Computed values

Sr3Rh7P2 (R-3m, No. 166) / r²SCAN / absorption of a small sphere in water (400 to 700 nm) 21 μm²/μm³ / absorption of a small sphere in water (700 to 1350 nm) 4.8 μm²/μm³
Cs3KCu2F9 (P-3m1) / r²SCAN / net moment 0.00 μB/atom
ordered Sr0.75Ca0.25Te (Cmmm, No. 65) / r²SCAN+rVV10 / shear modulus 24.1 GPa / Young's modulus 59.6 GPa / Poisson ratio 0.24 / density 4.72 g/cm³ / hydrostatic bulk modulus 37.8 GPa / universal anisotropy index 0.89
BiNi2O4 (Fd-3m, No. 227) / r²SCAN+U / bulk modulus 158 GPa
ScHfRh4Si2 (Amm2, No. 38) / r²SCAN / mean interband ε2 from 800 to 2500 nm 16
YPd4Al3 (R-3m, No. 166) / r²SCAN / states at the Fermi level per eV per atom of its element (Y 4d) 0.66 / states at the Fermi level per eV per atom of its element (Pd 4d) 0.14 / states at the Fermi level per eV per atom of its element (Al 3p) 0.29
Ti3CP (Cmcm) / r²SCAN / volume 13.0 Å³/atom
Nd2(HPO3)3·H2O (P21/c, No. 14) / r²SCAN / electron density of states mass 8.5 m_e / effective density of conduction states at 300 K 6.3e+20 per cm³ / distance to the next conduction band 0.00 eV / hole mass 25 m_e / hole density of states mass 16 m_e / effective density of valence states at 300 K 1.6e+21 per cm³
K7O2I3 (Cmmm) / HSE06 / computed least direct gap 2.35 eV / computed band gap with spin-orbit coupling 2.35 eV / computed least direct gap with spin-orbit coupling 2.35 eV
NaPtIrO4 (Imma, No. 74) / r²SCAN shifted to the HSE06 gap / refractive index at 589 nm (along a) 2.77 / refractive index at 589 nm (along b) 2.77 / refractive index at 589 nm (along c) 2.99
LiCaBO3 (Pbca) / r²SCAN / gap slope with pressure 78.8 meV/GPa / computed gap slope with log volume -7.11 eV / computed least direct gap slope with log volume -7.11 eV / hydrostatic bulk modulus 90.2 GPa
C8H15F6N2P (P21/m, No. 11) / r²SCAN+rVV10 / mean Bader basin volume (C) 9.3 Å³ / mean Bader basin volume (H) 6.1 Å³ / mean Bader basin volume (P) 2.1 Å³ / mean Bader basin volume (N) 11.0 Å³ / mean Bader basin volume (F) 14.6 Å³
Sc2ZnGa3 (Fmmm, No. 69) / r²SCAN / states at the Fermi level per eV per atom of its element (Sc 3d) 0.87 / states at the Fermi level per eV per atom of its element (Zn 3d) 0.017 / states at the Fermi level per eV per atom of its element (Ga 4s) 0.017 / states at the Fermi level per eV per atom of its element (Ga 4p) 0.21
RbPt2S3 (R-3m, No. 166) / r²SCAN / volume 24.5 Å³/atom
CaFe2O2(PO4)2 (Fddd, No. 70) / r²SCAN+U / magnetisation 0.57 T / spin polarisation at Fermi level 100 %
Ag2CdGeO4 (I-4, No. 82) / r²SCAN / interband ε2 (0.5 eV) 0.01 / interband ε2 (0.75 eV) 0.17 / interband ε2 (1 eV) 0.22 / interband ε2 (1.25 eV) 0.26 / interband ε2 (1.5 eV) 0.67 / interband ε2 (2 eV) 1.0